Relaxed structures from a DFT study of an O vacancy holding one H in amorphous In-Al oxide (In:Al = 2:1)

They can include metastable forms and reference structures, such as a clean host or a free molecule. Learned potentials proposed many of the starting structures, and made any amorphous part.

A periodic cell (Al20In40O90), relaxed in r2SCAN:
150
Lattice="12.4319 0 0 0 12.4319 0 0 0 12.4319" pbc="T T T"
O 6.746 0.158 0.049
O 7.537 7.164 0.127
Al 5.965 1.834 0.193
O 6.985 3.266 0.242
In 10.22 10.057 0.187
In 9.594 6.67 0.415
In 6.514 5.318 0.458
O 4.075 7.489 0.638
In 10.865 0.793 0.675
In 9.121 3.424 0.748
In 4.624 9.495 0.677
O 1.422 10.465 0.72
Al 2.593 11.769 0.945
O 11.371 2.81 1.048
O 4.594 1.883 1.31
Al 7.312 8.781 1.292
O 9.054 8.721 1.409
O 9.325 11.844 1.447
Al 7.578 12.01 1.516
In 2.572 2.704 1.606
O 8.367 5.194 1.73
O 4.075 11.163 1.665
O 2.175 0.661 1.944
O 5.116 5.271 1.958
In 0.432 6.444 1.975
O 10.82 6.663 2.119
Al 0.598 9.927 2.166
O 11.278 9.929 2.156
O 7.061 10.444 2.187
Al 4.308 6.847 2.284
O 6.248 7.817 2.348
O 6.959 0.838 2.599
O 11.567 0.541 2.672
O 1.022 8.328 2.673
In 4.893 0.319 2.757
O 2.604 6.254 2.787
O 9.391 3.007 2.885
Al 0.851 0.51 3.184
O 1.02 2.319 3.247
O 0.348 4.773 3.151
In 10.195 8.26 3.208
O 1.187 11.141 3.242
O 3.142 3.77 3.342
In 11.494 3.077 3.374
O 3.962 8.232 3.435
In 10.281 11.482 3.413
Al 8.614 4.805 3.472
In 5.164 4.049 3.76
Al 2.261 7.807 3.869
Al 1.88 5.037 4.031
Al 6.64 7.357 3.998
In 8.09 1.833 4.137
O 7.215 3.796 4.096
O 8.297 6.68 4.074
O 4.476 1.543 4.346
O 9.213 9.741 4.322
In 7.304 10.641 4.412
O 5.306 11.329 4.386
O 5.612 6.074 4.589
O 8.671 12.311 4.591
O 9.923 4.765 4.741
In 2.482 2.246 4.906
O 1.128 0.571 5.02
O 1.496 6.598 4.963
O 6.439 8.738 5.12
O 2.276 9.077 5.122
In 4.325 9.579 5.144
O 11.48 11.131 5.133
O 11.042 7.914 5.166
O 10.953 2.13 5.299
In 1.432 10.908 5.302
O 1.934 4.125 5.586
O 4.845 3.781 5.912
In 9.469 6.565 5.88
In 4.874 0.244 6.043
In 10.303 9.789 6.248
In 11.732 0.463 6.316
O 8.215 1.996 6.342
O 3.326 11.364 6.337
In 9.721 3.46 6.407
In 6.21 5.237 6.406
In 0.243 7.262 6.499
O 6.963 11.027 6.657
O 3.244 1.639 6.767
O 8.285 5.024 7.005
Al 2.376 4.917 7.072
O 8.871 8.381 7.127
In 8.218 0.132 7.221
O 3.582 6.208 7.177
O 4.566 9.009 7.225
O 0.653 11.263 7.205
In 6.767 8.8 7.321
Al 4.454 2.864 7.379
O 10.892 6.25 7.401
O 5.621 1.439 7.608
O 10.108 11.698 7.612
O 0.912 5.547 7.736
Al 3.298 7.838 7.71
O 1.645 8.411 7.702
O 11.594 8.962 7.743
In 2.178 0.212 7.94
O 0.359 1.408 7.898
O 6.349 6.67 7.964
O 10.936 3.684 8.098
O 3.168 3.842 8.26
Al 0.752 9.856 8.292
O 5.763 3.955 8.442
Al 11.863 5.17 8.566
In 10.261 7.744 8.833
Al 11.839 2.412 8.918
In 7.751 5.205 9.107
O 2.403 10.706 9.063
In 4.631 5.648 9.151
In 6.425 2.147 9.377
O 3.903 7.715 9.402
O 6.522 9.434 9.392
In 4.365 9.913 9.374
O 7.955 0.581 9.502
O 2.896 1.399 9.578
O 10.673 1.348 9.693
O 8.222 3.238 9.726
O 11.655 6.393 9.84
O 8.685 6.947 9.841
O 12.351 10.413 9.765
In 10.676 11.599 9.799
O 0.238 3.66 9.915
O 5.138 11.778 9.995
In 2.4 3.391 10.234
Al 9.089 1.816 10.292
Al 3.975 0.525 10.647
O 3.226 5.295 10.664
O 6.226 5.808 10.668
In 6.969 7.845 10.677
In 7.08 11.273 10.738
O 9.071 10.57 10.791
O 5.143 1.859 11.022
O 1.188 8.265 11
In 1.573 10.396 11.065
Al 12.237 7.259 11.238
In 2.966 7.292 11.296
O 3.584 9.501 11.33
O 2.832 12.205 11.723
O 10.828 8.148 11.793
O 11.41 11.685 11.88
O 9.267 1.686 12.008
In 12.177 4.083 12.026
O 10.162 4.827 11.964
O 1.718 3.212 12.244
O 6.541 9.506 12.196
O 0.467 6.048 12.374

A periodic cell (Al20HIn40O89, charge +1), relaxed in r2SCAN:
150
Lattice="12.4319 0 0 0 12.4319 0 0 0 12.4319" pbc="T T T"
O 6.783 0.289 0.065
In 10.279 10.063 0.14
Al 5.956 1.919 0.211
O 6.995 3.326 0.206
In 9.561 6.672 0.409
In 10.933 0.798 0.637
In 6.496 5.333 0.573
O 4.211 7.097 0.664
In 9.123 3.457 0.806
O 1.447 10.41 0.765
Al 2.688 11.66 0.957
O 11.373 2.798 1.085
In 4.572 9.142 1.051
O 9.05 8.76 1.315
Al 7.372 9.149 1.273
O 4.675 2.019 1.449
O 9.394 11.944 1.436
Al 7.67 12.239 1.522
In 2.57 2.655 1.645
O 4.22 11.096 1.577
O 8.327 5.206 1.787
O 2.373 0.549 2.035
O 5.078 5.012 1.983
In 0.309 6.373 2.021
O 11.257 9.939 2.139
O 10.72 6.662 2.155
O 6.313 8.116 2.196
Al 0.573 9.888 2.183
O 7.158 10.685 2.189
Al 4.237 6.545 2.433
O 6.982 0.994 2.637
In 4.911 0.268 2.717
O 11.661 0.529 2.657
O 0.906 8.263 2.679
O 2.52 6.183 2.836
O 9.434 3.143 3.001
O 3.83 8.34 3.058
Al 0.947 0.431 3.194
O 1.083 2.238 3.213
O 0.263 4.723 3.228
In 10.116 8.281 3.213
In 11.548 2.93 3.311
O 1.2 11.065 3.279
O 3.086 3.747 3.397
In 10.323 11.514 3.394
Al 8.528 4.884 3.543
In 5.164 3.563 3.568
Al 6.6 7.553 3.823
Al 2.218 7.797 3.791
O 8.186 6.794 4.013
O 7.138 3.836 4.101
Al 1.807 4.998 4.081
In 8.138 1.922 4.205
O 5.266 6.432 4.152
O 4.548 1.549 4.328
O 9.211 9.821 4.296
In 7.341 10.798 4.393
O 5.292 11.361 4.35
O 8.746 12.398 4.564
In 2.499 2.233 4.938
O 1.194 0.536 5.036
O 9.568 4.93 5.029
O 1.468 6.606 4.973
O 6.437 8.891 4.986
O 2.357 9.051 5.044
In 4.347 9.591 5.057
O 11.527 11.168 5.134
O 10.915 7.935 5.183
O 11.047 2.18 5.304
In 1.469 10.864 5.339
O 1.821 4.078 5.628
O 4.736 3.83 5.807
In 9.151 6.766 5.997
In 4.948 0.207 6.085
In 5.5 5.675 6.072
In 10.339 9.866 6.243
In 11.776 0.482 6.325
O 8.306 2.043 6.383
In 0.137 7.276 6.443
O 3.373 11.338 6.369
In 9.834 3.468 6.45
O 6.892 11.199 6.617
O 3.313 1.63 6.771
O 7.015 6.66 7.021
Al 2.284 4.884 7.087
O 3.606 6.169 7.114
O 4.624 8.838 7.074
O 8.886 8.639 7.176
In 6.78 8.931 7.225
O 0.709 11.23 7.239
In 8.216 0.21 7.323
Al 4.51 2.909 7.329
O 10.741 6.29 7.397
H 8.59 4.647 7.504
O 5.7 1.494 7.579
O 1.649 8.393 7.61
O 10.126 11.752 7.606
O 0.86 5.609 7.727
Al 3.294 7.844 7.681
O 11.624 8.956 7.727
In 2.233 0.165 7.939
O 0.384 1.361 7.943
O 11.037 3.682 8.121
O 3.132 3.841 8.263
Al 0.791 9.805 8.312
O 5.709 3.978 8.396
Al 11.773 5.257 8.501
In 10.277 7.83 8.884
Al 11.868 2.381 8.965
In 7.706 5.175 8.974
O 2.454 10.575 9.132
In 4.46 5.489 9.236
O 6.47 9.394 9.317
In 6.372 2.175 9.422
O 3.851 7.626 9.375
O 7.916 0.587 9.541
O 2.926 1.323 9.572
In 4.377 9.802 9.621
O 10.628 1.355 9.688
O 8.632 6.984 9.674
O 8.14 3.232 9.821
O 11.638 6.381 9.844
O 12.361 10.356 9.777
In 10.719 11.614 9.776
O 0.276 3.522 10.027
O 5.144 11.729 10.07
Al 9.055 1.828 10.338
In 2.38 3.255 10.292
O 6.197 5.944 10.285
Al 3.975 0.47 10.687
In 7.015 7.883 10.661
O 3.131 5.181 10.759
O 9.101 10.601 10.778
In 7.088 11.293 10.819
O 1.214 8.191 11.003
O 5.068 1.872 11.072
In 1.568 10.313 11.114
Al 12.244 7.212 11.251
In 2.975 7.195 11.402
O 3.62 9.325 11.558
O 2.809 12.151 11.735
O 10.834 8.13 11.764
O 11.478 11.685 11.854
In 12.188 4.05 12.047
O 10.194 4.825 12.025
O 9.3 1.723 12.05
O 6.579 9.55 12.15
O 1.705 3.108 12.303
O 0.461 6.019 12.418
O 7.543 6.993 12.421

A periodic cell (Al20HIn40O89, charge +1), relaxed in HSE06:
150
Lattice="12.4319 0 0 0 12.4319 0 0 0 12.4319" pbc="T T T"
O 0.426 6.003 0.002
O 6.804 0.262 0.067
In 10.27 10.053 0.128
Al 5.969 1.892 0.201
O 6.995 3.309 0.247
In 9.569 6.662 0.419
In 10.909 0.789 0.642
O 4.267 7.041 0.583
In 6.52 5.299 0.672
In 9.128 3.447 0.825
O 1.449 10.413 0.75
Al 2.7 11.653 0.95
In 4.574 9.113 1.042
O 11.363 2.78 1.092
O 9.039 8.764 1.305
Al 7.373 9.194 1.317
O 4.638 1.937 1.375
O 9.387 11.938 1.444
Al 7.672 12.242 1.542
In 2.586 2.629 1.64
O 4.213 11.08 1.61
O 8.339 5.183 1.83
O 2.325 0.541 2.005
O 5.049 4.984 2.003
In 0.296 6.381 2.03
O 11.251 9.943 2.127
O 10.715 6.691 2.158
O 6.337 8.112 2.191
Al 0.569 9.893 2.164
O 7.152 10.705 2.237
Al 4.179 6.52 2.349
O 6.968 1.013 2.621
In 4.929 0.269 2.705
O 11.643 0.528 2.655
O 0.895 8.275 2.683
O 2.467 6.168 2.778
O 3.815 8.267 2.904
O 9.435 3.125 3.023
Al 0.927 0.432 3.175
O 1.066 2.24 3.2
In 10.136 8.307 3.202
In 11.541 2.934 3.314
O 0.221 4.746 3.262
O 1.166 11.068 3.273
O 3.053 3.758 3.387
In 10.328 11.512 3.394
Al 8.494 4.872 3.582
In 5.12 3.631 3.655
Al 2.261 7.826 3.74
Al 6.544 7.553 3.83
O 7.118 3.798 4.103
Al 1.787 5.028 4.067
O 8.124 6.771 4.051
In 8.13 1.909 4.196
O 5.227 6.416 4.157
O 4.476 1.589 4.276
O 9.224 9.812 4.299
In 7.363 10.784 4.44
O 5.347 11.45 4.421
O 8.744 12.397 4.516
In 2.426 2.267 4.923
O 1.192 0.532 5.018
O 1.509 6.658 4.952
O 6.376 8.898 4.995
O 2.478 9.118 4.955
O 9.53 4.91 5.061
O 11.519 11.167 5.143
O 10.922 7.932 5.173
In 4.394 9.724 5.249
O 11.083 2.185 5.321
In 1.477 10.867 5.313
O 1.814 4.122 5.617
O 4.729 3.878 5.836
In 4.865 0.351 6.024
In 9.145 6.765 5.979
In 5.481 5.734 6.087
In 10.354 9.855 6.246
In 11.788 0.474 6.324
O 8.341 1.991 6.381
In 0.144 7.283 6.413
O 3.389 11.388 6.371
In 9.841 3.439 6.452
O 7.058 11.074 6.649
O 3.256 1.68 6.757
O 7.015 6.689 7.005
Al 2.283 4.915 7.078
O 3.609 6.195 7.127
O 8.926 8.608 7.169
O 4.641 8.881 7.194
O 0.75 11.233 7.214
In 8.261 0.169 7.338
Al 4.468 2.945 7.347
In 6.834 8.925 7.276
O 10.745 6.29 7.372
O 5.654 1.509 7.545
H 8.566 4.643 7.511
O 1.66 8.427 7.543
O 10.169 11.745 7.616
O 0.855 5.642 7.704
Al 3.287 7.857 7.713
O 11.642 8.955 7.731
In 2.226 0.179 7.957
O 0.37 1.341 7.958
O 11.054 3.688 8.112
O 3.092 3.863 8.261
Al 0.807 9.819 8.3
O 5.662 3.95 8.42
Al 11.771 5.273 8.473
In 10.29 7.812 8.851
Al 11.859 2.377 8.97
In 7.728 5.188 8.985
O 2.477 10.56 9.125
In 4.446 5.482 9.238
In 6.378 2.169 9.38
O 3.803 7.614 9.398
O 6.49 9.371 9.359
O 7.912 0.591 9.518
O 2.949 1.325 9.577
In 4.398 9.782 9.622
O 10.613 1.355 9.681
O 8.658 6.997 9.673
O 8.128 3.23 9.819
O 11.645 6.381 9.829
O 12.4 10.393 9.768
In 10.738 11.618 9.788
O 0.271 3.481 10.055
O 5.163 11.7 10.073
O 6.2 6.004 10.159
Al 9.043 1.829 10.336
In 2.366 3.248 10.305
Al 4.005 0.455 10.682
In 7.043 7.865 10.689
O 3.127 5.161 10.751
O 9.108 10.618 10.773
In 7.097 11.279 10.832
O 5.12 1.84 11.043
O 1.213 8.169 11.029
In 1.603 10.284 11.106
Al 12.235 7.195 11.257
In 2.975 7.176 11.393
O 3.63 9.311 11.559
O 2.841 12.128 11.725
O 10.836 8.118 11.781
O 11.448 11.684 11.862
O 9.301 1.734 12.046
In 12.185 4.032 12.065
O 10.2 4.814 12.063
O 6.604 9.531 12.175
O 1.711 3.124 12.32
O 7.567 6.872 12.379

A periodic cell (Al20In40O90), relaxed in HSE06:
150
Lattice="12.4319 0 0 0 12.4319 0 0 0 12.4319" pbc="T T T"
O 6.756 0.137 0.052
O 7.557 7.151 0.136
Al 5.976 1.816 0.198
In 10.213 10.056 0.188
O 6.977 3.265 0.27
In 9.606 6.67 0.447
In 6.532 5.315 0.473
O 4.055 7.528 0.641
In 4.621 9.522 0.644
In 10.845 0.79 0.675
O 1.419 10.465 0.704
In 9.123 3.425 0.759
Al 2.583 11.774 0.929
O 11.368 2.796 1.039
O 4.579 1.838 1.285
Al 7.311 8.786 1.311
O 9.053 8.734 1.419
O 9.323 11.841 1.451
Al 7.581 12.003 1.529
In 2.581 2.691 1.596
O 8.373 5.185 1.743
O 4.056 11.161 1.671
O 2.107 0.67 1.883
O 5.122 5.304 1.952
In 0.43 6.456 1.987
O 10.826 6.693 2.141
Al 0.604 9.937 2.159
O 11.284 9.937 2.156
O 7.058 10.447 2.209
Al 4.311 6.876 2.274
O 6.254 7.815 2.358
O 6.942 0.851 2.579
In 4.905 0.299 2.75
O 11.554 0.545 2.668
O 1.03 8.338 2.667
O 2.605 6.271 2.783
O 9.4 3.006 2.894
Al 0.838 0.514 3.168
O 1.02 2.323 3.243
O 0.344 4.782 3.154
In 10.215 8.288 3.214
O 1.185 11.151 3.237
O 3.144 3.781 3.317
In 11.499 3.074 3.376
In 10.288 11.487 3.416
Al 8.598 4.796 3.485
O 3.979 8.224 3.458
In 5.15 4.102 3.759
Al 2.271 7.822 3.868
Al 1.883 5.056 4.016
Al 6.632 7.351 4.008
In 8.088 1.831 4.118
O 7.193 3.771 4.069
O 8.28 6.659 4.094
O 4.379 1.504 4.308
O 9.23 9.742 4.33
In 7.323 10.629 4.437
O 5.337 11.347 4.437
O 8.661 12.315 4.53
O 5.621 6.064 4.615
O 9.897 4.751 4.759
In 2.444 2.266 4.897
O 1.119 0.574 5.006
O 1.492 6.619 4.955
O 6.437 8.731 5.126
O 2.301 9.108 5.103
O 11.464 11.14 5.146
O 11.039 7.91 5.174
In 4.343 9.585 5.156
O 10.988 2.147 5.315
In 1.446 10.925 5.295
O 1.957 4.152 5.57
O 4.86 3.765 5.905
In 9.469 6.553 5.873
In 4.797 0.303 6.012
In 11.742 0.465 6.315
O 8.25 1.954 6.326
In 10.304 9.784 6.255
O 3.322 11.379 6.348
In 9.723 3.445 6.412
In 6.22 5.214 6.415
In 0.24 7.259 6.493
O 7.12 10.933 6.673
O 3.202 1.662 6.764
O 8.28 5.001 7.017
Al 2.371 4.929 7.071
O 8.884 8.349 7.118
In 8.248 0.112 7.237
O 3.574 6.214 7.189
O 4.573 9.012 7.23
O 0.668 11.264 7.193
In 6.791 8.786 7.33
Al 4.428 2.876 7.38
O 10.895 6.241 7.391
O 5.588 1.438 7.588
O 10.135 11.708 7.626
O 0.902 5.548 7.723
Al 3.292 7.848 7.706
O 1.638 8.417 7.681
O 11.585 8.964 7.755
O 0.344 1.388 7.922
In 2.171 0.215 7.957
O 6.345 6.651 7.955
O 10.938 3.681 8.1
O 3.143 3.846 8.257
Al 0.751 9.864 8.284
O 5.732 3.948 8.446
Al 11.861 5.17 8.562
In 10.26 7.72 8.809
Al 11.831 2.41 8.929
In 7.741 5.207 9.109
In 4.635 5.663 9.148
O 2.415 10.703 9.057
In 6.415 2.142 9.35
O 3.89 7.718 9.396
O 6.522 9.403 9.406
In 4.375 9.906 9.364
O 7.947 0.59 9.485
O 2.915 1.405 9.585
O 10.659 1.353 9.705
O 8.197 3.238 9.723
O 11.653 6.396 9.835
O 8.681 6.946 9.814
O 12.373 10.44 9.762
In 10.686 11.605 9.807
O 0.235 3.65 9.928
O 5.154 11.758 9.994
In 2.395 3.4 10.235
Al 9.073 1.822 10.292
Al 3.996 0.515 10.641
O 3.232 5.302 10.65
O 6.233 5.819 10.668
In 6.994 7.837 10.694
In 7.088 11.272 10.742
O 9.071 10.588 10.791
O 5.18 1.832 11.013
O 1.188 8.246 11.018
In 1.591 10.373 11.053
Al 12.228 7.25 11.246
In 2.973 7.29 11.29
O 3.589 9.494 11.308
O 2.855 12.18 11.706
O 10.827 8.141 11.814
O 11.38 11.686 11.886
O 9.259 1.703 12.007
In 12.178 4.077 12.039
O 10.169 4.832 12.001
O 1.732 3.239 12.246
O 6.542 9.495 12.213
O 0.438 6.043 12.394

A periodic cell (Al20HIn40O89, charge -1), relaxed in r2SCAN:
150
Lattice="12.4319 0 0 0 12.4319 0 0 0 12.4319" pbc="T T T"
O 6.802 0.192 0.03
O 7.547 7.18 0.098
Al 5.985 1.833 0.232
O 7.022 3.238 0.235
In 10.267 10.052 0.164
In 6.496 5.299 0.398
In 9.586 6.654 0.363
In 10.949 0.76 0.666
In 9.148 3.41 0.712
O 4.093 7.27 0.662
O 1.414 10.48 0.769
Al 2.663 11.722 0.942
O 11.451 2.764 1.041
In 4.585 9.27 0.981
Al 7.35 8.864 1.181
O 9.078 8.758 1.346
O 4.627 1.901 1.357
O 9.383 11.886 1.446
Al 7.633 12.069 1.5
In 2.622 2.68 1.631
O 8.378 5.176 1.635
O 4.182 11.167 1.595
O 5.087 5.103 1.85
O 2.301 0.59 2.017
In 0.38 6.413 1.973
O 10.785 6.655 2.101
O 6.21 7.99 2.211
Al 0.586 9.92 2.198
O 11.272 9.933 2.17
O 7.132 10.504 2.153
Al 4.343 6.675 2.386
O 6.973 0.888 2.57
O 0.983 8.295 2.633
O 11.65 0.534 2.688
In 4.891 0.328 2.767
O 9.467 3.094 2.892
O 2.621 6.228 2.863
O 0.351 4.727 3.13
O 3.868 8.387 3.149
Al 0.941 0.46 3.222
In 10.098 8.241 3.196
O 1.107 2.27 3.251
In 11.573 2.965 3.293
O 1.205 11.087 3.312
O 3.144 3.76 3.38
Al 8.627 4.864 3.396
In 10.305 11.491 3.409
In 5.177 3.987 3.722
O 8.311 6.8 3.764
Al 6.65 7.446 3.818
Al 2.238 7.812 3.806
O 7.222 3.847 3.972
Al 1.858 5.036 4.05
In 8.109 1.903 4.1
O 5.361 6.273 4.135
O 9.192 9.794 4.316
O 5.257 11.326 4.349
O 4.594 1.593 4.381
In 7.306 10.727 4.368
O 8.691 12.378 4.524
In 2.548 2.253 4.946
O 9.709 4.871 4.869
O 1.377 6.635 4.909
O 6.46 8.774 5.016
In 4.38 9.517 5
O 1.204 0.558 5.057
O 2.354 9.054 5.088
O 11.483 11.152 5.147
O 10.867 7.91 5.187
O 11.072 2.19 5.29
In 1.497 10.882 5.371
O 1.944 4.142 5.599
O 5.004 3.997 5.922
In 9.127 6.68 5.884
In 4.959 0.215 6.093
In 6.333 5.593 6.15
In 11.761 0.474 6.315
O 8.315 2.065 6.28
In 10.254 9.845 6.254
In 9.834 3.488 6.409
In 0.111 7.28 6.44
O 3.321 11.443 6.433
O 6.856 11.203 6.585
O 3.39 1.718 6.785
Al 2.333 4.966 7.082
O 4.565 8.995 7.089
O 3.507 6.283 7.152
O 8.781 8.557 7.215
O 0.651 11.26 7.231
In 8.152 0.246 7.26
Al 4.607 2.988 7.346
In 6.679 8.824 7.331
O 10.693 6.249 7.369
O 5.797 1.498 7.559
O 1.585 8.442 7.621
O 10.058 11.752 7.588
H 8.593 4.585 7.655
O 0.812 5.577 7.658
Al 3.255 7.924 7.664
O 11.541 8.952 7.729
In 2.236 0.231 7.928
O 0.399 1.393 7.902
O 11.025 3.661 8.112
O 6.312 6.676 8.089
O 3.192 3.9 8.22
Al 0.72 9.844 8.304
Al 11.752 5.244 8.472
O 5.747 3.913 8.566
In 10.181 7.769 8.839
Al 11.893 2.385 8.956
In 4.604 5.681 9.08
O 2.377 10.667 9.128
In 7.683 5.12 9.165
O 3.84 7.799 9.376
O 6.465 9.459 9.396
O 7.949 0.543 9.523
In 6.38 2.105 9.47
O 2.924 1.403 9.569
In 4.315 9.901 9.586
O 10.664 1.335 9.67
O 11.631 6.397 9.798
O 12.298 10.367 9.769
In 10.651 11.591 9.764
O 8.157 3.174 9.914
O 8.652 6.912 9.866
O 0.314 3.534 10.001
O 5.111 11.797 10.034
In 2.461 3.394 10.225
Al 9.085 1.765 10.331
O 3.192 5.334 10.586
In 6.92 7.823 10.649
Al 3.941 0.527 10.689
O 6.186 5.786 10.696
O 9.08 10.572 10.802
In 7.055 11.233 10.784
O 1.184 8.248 10.97
O 5.088 1.855 11.1
In 1.508 10.374 11.11
Al 12.242 7.232 11.206
In 2.971 7.283 11.339
O 3.555 9.459 11.533
O 2.762 12.217 11.723
O 10.844 8.13 11.769
O 11.47 11.66 11.856
O 9.345 1.645 12.036
In 12.253 4.051 12.031
O 10.242 4.801 11.966
O 6.477 9.518 12.158
O 1.816 3.228 12.274
O 0.49 6.044 12.364

A periodic cell (Al20HIn40O89, charge -1), relaxed in HSE06:
150
Lattice="12.4319 0 0 0 12.4319 0 0 0 12.4319" pbc="T T T"
O 6.824 0.161 0.022
O 7.575 7.167 0.117
In 10.254 10.049 0.169
Al 6.006 1.8 0.278
O 7.017 3.231 0.271
In 6.519 5.291 0.399
In 9.603 6.651 0.413
In 10.94 0.752 0.666
In 9.152 3.411 0.724
O 4.068 7.306 0.653
O 1.396 10.477 0.756
In 4.583 9.289 0.934
Al 2.646 11.717 0.921
O 11.461 2.745 1.039
Al 7.348 8.871 1.209
O 4.601 1.853 1.348
O 9.074 8.772 1.364
O 9.388 11.875 1.436
Al 7.643 12.063 1.507
In 2.624 2.655 1.628
O 8.39 5.17 1.646
O 4.159 11.159 1.579
O 5.112 5.156 1.846
O 2.255 0.578 1.979
In 0.375 6.425 1.987
O 10.793 6.69 2.137
O 6.21 7.982 2.227
Al 0.59 9.922 2.202
O 11.276 9.931 2.183
O 7.127 10.509 2.165
Al 4.355 6.717 2.365
O 6.94 0.929 2.496
O 1.007 8.296 2.621
O 11.657 0.532 2.679
In 4.889 0.296 2.767
O 9.484 3.102 2.899
O 2.65 6.229 2.879
O 0.371 4.72 3.104
Al 0.942 0.452 3.22
In 10.092 8.271 3.215
O 3.88 8.379 3.15
O 1.129 2.264 3.257
In 11.596 2.951 3.279
O 1.2 11.077 3.333
O 3.171 3.747 3.364
Al 8.638 4.861 3.402
In 10.311 11.497 3.404
In 5.175 4.073 3.72
O 8.329 6.801 3.765
Al 6.671 7.439 3.831
Al 2.249 7.811 3.807
O 7.215 3.849 3.954
Al 1.869 5.037 4.035
In 8.087 1.915 4.057
O 5.392 6.272 4.17
O 9.184 9.813 4.337
O 5.235 11.276 4.324
O 4.57 1.523 4.391
In 7.303 10.751 4.388
O 8.668 12.403 4.379
In 2.574 2.253 4.94
O 9.708 4.869 4.878
O 1.351 6.645 4.889
O 1.235 0.553 5.048
O 6.494 8.762 5.039
In 4.431 9.46 4.972
O 2.398 9.056 5.09
O 10.854 7.925 5.202
O 11.431 11.192 5.164
O 11.14 2.207 5.289
In 1.594 10.903 5.379
O 1.973 4.15 5.579
O 5.041 3.988 5.927
In 9.135 6.682 5.874
In 4.988 0.218 6.099
In 6.424 5.516 6.14
O 8.365 2.062 6.236
In 11.808 0.48 6.295
In 10.239 9.868 6.269
In 9.874 3.472 6.383
In 0.102 7.287 6.428
O 6.833 11.407 6.491
O 3.346 11.482 6.496
O 3.382 1.742 6.789
Al 2.315 4.964 7.077
O 4.573 8.968 7.07
O 3.467 6.286 7.159
O 8.758 8.561 7.209
O 0.673 11.259 7.197
In 8.158 0.307 7.303
Al 4.6 2.995 7.357
O 10.682 6.255 7.359
In 6.652 8.633 7.365
O 5.78 1.532 7.592
O 0.785 5.572 7.632
Al 3.23 7.93 7.645
O 1.558 8.449 7.602
O 10.021 11.748 7.614
H 8.579 4.578 7.688
O 11.515 8.965 7.74
In 2.25 0.253 7.941
O 0.387 1.374 7.924
O 11.027 3.663 8.108
O 6.279 6.605 8.059
O 3.172 3.91 8.225
Al 0.711 9.862 8.29
Al 11.733 5.255 8.459
O 5.72 3.927 8.6
In 10.163 7.762 8.814
Al 11.88 2.38 8.964
In 4.573 5.682 9.067
O 2.378 10.654 9.12
In 7.66 5.115 9.184
O 3.817 7.801 9.355
O 6.445 9.404 9.387
O 7.936 0.562 9.527
In 6.358 2.123 9.494
O 2.95 1.411 9.585
In 4.311 9.892 9.565
O 10.641 1.338 9.673
O 11.614 6.403 9.79
O 8.618 6.931 9.816
O 12.309 10.409 9.756
In 10.635 11.591 9.766
O 8.132 3.179 9.944
O 0.306 3.505 10.026
O 5.118 11.766 10.045
In 2.448 3.396 10.232
Al 9.069 1.773 10.345
O 3.183 5.34 10.581
Al 3.958 0.513 10.699
O 6.183 5.81 10.706
In 6.939 7.825 10.691
O 9.064 10.571 10.798
In 7.054 11.23 10.787
O 1.169 8.231 10.986
O 5.117 1.817 11.129
In 1.514 10.353 11.094
Al 12.22 7.221 11.214
In 2.966 7.286 11.321
O 3.55 9.45 11.503
O 2.759 12.194 11.701
O 10.832 8.12 11.793
O 11.428 11.656 11.855
O 9.348 1.661 12.046
In 12.257 4.043 12.049
O 10.252 4.806 12.009
O 6.479 9.499 12.171
O 1.827 3.247 12.285
O 0.456 6.039 12.383
